r2SCAN+rVV10 gives the etch step (*Ge)(*GeH)2GeF + HF(g) + H2O(g) → (*Ge)(*GeH)GeF2 + *GeH2 + H2O(g) (HF breaking the Ge-Ge chain bond, with H2O as the proton's relay) on H-Ge(110) surface with each top Ge atom singly terminated (1.36 nm² cell) a Ge–F distance of the newly created bond at the product geometry of 1.76 Å and a Ge–H distance of the newly created bond at the product geometry of 1.55 Å.